## hexagonal O7P2Sn [P63/m]
a calculation of effective masses (r²SCAN on HSE06's structure, without spin-orbit coupling) results
holes' distance to the next band at their edge: 0.04 eV